Computed values

1. trigonal Sc$_{6}$Ca$_{2}$SrO$_{12}$ (space group P-3, No. 147): r²SCAN (remark: has imaginary modes) minimum phonon frequency (negative if imaginary) -65 cm^-1, largest phonon frequency in the Brillouin zone 679 cm^-1, highest zone-centre LO frequency 676 cm^-1